Calculated properties

r2SCAN+SOC gives Y2ZnIn [Amm2, #38] a density of states within about 0.2 eV of the Fermi level of 0.863 states/eV per atom and a mean Fermi velocity of 3.145 10⁵ m/s.

SG4 gives FeSi-type AuBe (remark: doubtful: the k-mesh, or the interpolation on it, may be too coarse) a density of states within about 0.2 eV of the Fermi level of 0.232 states/eV per atom.

r2SCAN+SOC predicts that CuIn2 [P4/nmm, #129] (remark: doubtful) has a density of states within about 0.2 eV of the Fermi level of 0.356 states/eV per atom.

SG4 predicts that GeSi3 [R-3, #148] (+1% uniaxial strain along [0001], other dimensions held) has a density of states within about 0.2 eV of the Fermi level of 0.144 states/eV per atom, an energy relative to the unstrained cell of 0.911 meV/atom and a uniaxial stress, positive in tension of 1.684 GPa.

revTPSS gives TaRuO4 [Cmmm, #65] a density of states within about 0.2 eV of the Fermi level of 0.447 states/eV per atom, a spin polarisation near the Fermi level of -54.35 % and a largest spin moment on one atom of 0.804 μB.

LAK predicts that Hf2RhAu3 [P4mm, #99] has a density of states within about 0.2 eV of the Fermi level of 0.410 states/eV per atom.

DFT (PBEsol) predicts that HfAg [Pmma] has a density of states within about 0.2 eV of the Fermi level of 0.964 states/eV per atom, a mean Fermi velocity of 3.501 10⁵ m/s, a shear modulus (Hill average) of 35.00 GPa, a Young's modulus (Hill average) of 96.08 GPa, a Drude plasma energy (mean over directions) of 4.836 eV and a resistivity times mean free path, ρλ (mean over directions) of 9.647 10⁻¹⁶ Ω m².

MS1 predicts that RuPtO4 [Cmmm, #65] (+2.4% biaxial strain in the (001) plane, other dimensions held) has a density of states within about 0.2 eV of the Fermi level of 0.581 states/eV per atom, an energy relative to the unstrained cell of 18.80 meV/atom and a mean in-plane stress, positive in tension of 11.68 GPa.

r2SCAN-L predicts that Y2RhGe [Amm2, #38] has a density of states within about 0.2 eV of the Fermi level of 0.710 states/eV per atom and a mean Fermi velocity of 3.120 10⁵ m/s.

HISS predicts that Ga2NSb [Pmc21, #26] (+2.4% uniaxial strain along [100]) has a density of states within about 0.2 eV of the Fermi level of 0.087 states/eV per atom, an energy relative to the unstrained cell of 4.315 meV/atom and a uniaxial stress, positive in tension of 3.097 GPa.

SOGGA predicts that V2W2CN3 [Pmm2] has a density of states within about 0.2 eV of the Fermi level of 0.288 states/eV per atom.

AM05 predicts that Ta2W3Mn [R-3m] (on the lattice of Ta2V3Mn) has a density of states within about 0.2 eV of the Fermi level of 1.218 states/eV per atom.

hybrid DFT (HSE06) gives Ta2Nb7 [C2/m] a density of states within about 0.2 eV of the Fermi level of 1.168 states/eV per atom.

rVV10 gives rhenium ditelluride (ReTe2) [P-6m2, #187] a density of states within about 0.2 eV of the Fermi level of 0.872 states/eV per atom.

DFT (LDA) predicts that HfVSe2Te2 [P-3m1] has a density of states within about 0.2 eV of the Fermi level of 0.591 states/eV per atom, a spin polarisation near the Fermi level of 45.00 % and a largest spin moment on one atom of 1.202 μB.

HSE03 gives Cu2Au2Ag [C2/c] (+1.5% biaxial strain in the (001) plane) a density of states within about 0.2 eV of the Fermi level of 0.245 states/eV per atom, an energy relative to the unstrained cell of 3.190 meV/atom and a mean in-plane stress, positive in tension of 2.196 GPa.

DFT (LDA) gives Co2AlGe2 [P-3m1, #164] (on the lattice of Co2AlSi2) a density of states within about 0.2 eV of the Fermi level of 0.306 states/eV per atom.

DFT (r2SCAN) predicts that Ti4ZnSiC2 [P-6m2] has a density of states within about 0.2 eV of the Fermi level of 0.433 states/eV per atom.

DFT (r2SCAN) predicts that Ag2CuIn [I4/mmm] (on the lattice of Pd2CuIn) has a density of states within about 0.2 eV of the Fermi level of 0.241 states/eV per atom, a mean Fermi velocity of 14.38 10⁵ m/s, a Drude plasma energy (mean over directions) of 9.256 eV, a Drude plasma energy (in the basal plane) of 9.159 eV, a Drude plasma energy (along c) of 9.447 eV and a resistivity times mean free path, ρλ (mean over directions) of 8.278 10⁻¹⁶ Ω m².

GW (G0W0 from PBE) gives HfSeTe [P-3m1, #164] a density of states within about 0.2 eV of the Fermi level of 0.169 states/eV per atom.

DFT (r2SCAN) gives YRhCoP2 [I-4m2, #119] (on the lattice of CaRhCoP2) a density of states within about 0.2 eV of the Fermi level of 0.335 states/eV per atom, a spin polarisation near the Fermi level of 5.09 % and a largest spin moment on one atom of 1.234 μB.

optB88-vdW predicts that V3Ru [Immm, #71] has a density of states within about 0.2 eV of the Fermi level of 0.678 states/eV per atom and a mean Fermi velocity of 4.420 10⁵ m/s.

DFT (r2SCAN) gives CdCuOS [P4/nmm, #129] (+1.5% biaxial strain in the (100) plane, other dimensions held) a density of states within about 0.2 eV of the Fermi level of 0.237 states/eV per atom, an energy relative to the unstrained cell of 3.000 meV/atom and a mean in-plane stress, positive in tension of 2.010 GPa.

DFT (LDA) predicts that MgAgIn [F-43m, #216] has a density of states within about 0.2 eV of the Fermi level of 0.390 states/eV per atom, a mean Fermi velocity of 11.13 10⁵ m/s, a shear modulus (Hill average) of 18.95 GPa, a Young's modulus (Hill average) of 51.96 GPa, an elastic constant C11 of 89.95 GPa and an elastic constant C12 of 55.55 GPa.

AM05 gives ZrCoGe [P4/nmm] a density of states within about 0.2 eV of the Fermi level of 0.903 states/eV per atom.

HSE03 gives TiTaSb [I4/mmm, #139] a density of states within about 0.2 eV of the Fermi level of 0.462 states/eV per atom.

DFT (LDA) predicts that Sc5SbP4 [Immm, #71] (on the lattice of Y5SbP4) has a density of states within about 0.2 eV of the Fermi level of 0.167 states/eV per atom.

DFT (PBEsol) predicts that Y2GeC [R-3m] (on the lattice of Y2SnC) has a density of states within about 0.2 eV of the Fermi level of 0.326 states/eV per atom and a mean Fermi velocity of 5.507 10⁵ m/s.

DFT (PBEsol) gives PtAl4 [I4/mmm, #139] a density of states within about 0.2 eV of the Fermi level of 0.344 states/eV per atom, a shear modulus (Hill average) of 58.80 GPa, a Young's modulus (Hill average) of 150.0 GPa, an elastic constant C11 of 212.4 GPa, an elastic constant C12 of 49.11 GPa and an elastic constant C13 of 62.58 GPa.

TPSS predicts that In2YSi2 [I4/mmm, #139] (on the lattice of Mg2YSi2) has a density of states within about 0.2 eV of the Fermi level of 0.550 states/eV per atom.

rMGGAC predicts that ZrAuAg2 [Pmm2, #25] has a density of states within about 0.2 eV of the Fermi level of 0.603 states/eV per atom and a mean Fermi velocity of 4.619 10⁵ m/s.

DFT (PBEsol) predicts that ZrTiPd [P4/nmm, #129] (+1.6% biaxial strain in the (001) plane) has a density of states within about 0.2 eV of the Fermi level of 0.751 states/eV per atom, an energy relative to the unstrained cell of 2.862 meV/atom and a mean in-plane stress, positive in tension of 2.085 GPa.